Calculated properties

formula & symmetry & method & min. optical phonon freq. at Γ (DFT-r2SCAN, neg. if imag.) [cm⁻¹] & r2SCAN wavenumber of the highest optical mode at Γ excluding the non-analytical term [cm⁻¹] & lowest r2SCAN vibrational frequency among modes that double the unit cell (negative for an imaginary mode) [cm⁻¹] & r²SCAN minimum phonon frequency (negative if imaginary, otherwise set to 0) [cm⁻¹] & maximum phonon wavenumber at the r2SCAN level [cm⁻¹] & phonon DOS centroid (r2SCAN) [cm⁻¹] & expt. \\
\hline
GaRhLi$_{2}$ & F$\bar{4}$3m & r2SCAN, harmonic & 179 & 435 & 79 & 0 & 461 & 255 & - \\
BaLiPO$_{4}$ & P6$_{3}$ & r2SCAN, harmonic & 75 & 1084 & 38 & 0 & 1111 & 442 & - \\
Bi6TeO12 & R-3 & r2SCAN+rVV10, harmonic & 70 & 706 & 36 & 0 & 710 & 277 & - \\
CdBa & Pm$\bar{3}$m & r2SCAN, harmonic & 85 & 85 & 27 & 0 & 85 & 61 & - \\
Pd$_{3}$BiO$_{6}$ & Cmmm & r2SCAN, harmonic & 83 & 603 & 44 & 0 & 619 & 328 & - \\
D8₈ Mn$_{5}$Si$_{3}$ & - & r2SCAN, harmonic & 99 & 444 & 81 & 0 & 444 & 253 & - \\
rock-salt SrSe & - & r2SCAN+rVV10, harmonic & 141 & 141 & 69 & 0 & 206 & 120 & zone-centre TO phonon 141 cm⁻¹ \\
NiLaGe$_{3}$ & Cmmm & r2SCAN, harmonic & 16 & 279 & 12 & 0 & 279 & 153 & - \\